We ran PBEsol+D3 on an atomically thin sheet of In2TeSe (P6_3mc, No. 186) (number of layers: 1) and found that its theoretical energy gap is 1.25 eV.
When SnPbOF2(100) surface (Pmmn, No. 59) (8.0 Å slab) is calculated with PBE+D3, the theoretical energy gap is 2.70 eV.
When the (110) surface of C (Fd-3m) (11.4 Å film, hydrogen-capped) is calculated with PBEsol, the theoretical energy gap is 2.07 eV. In experiments on bulk C (diamond, Fd-3m), the band gap is 5.48 eV (0 K).
When MgNb2O5 (Cmcm) is calculated with PBE (remark: doubtful: the gap is so narrow that the bands may be crossed or inverted), the theoretical energy gap is 0.11 eV.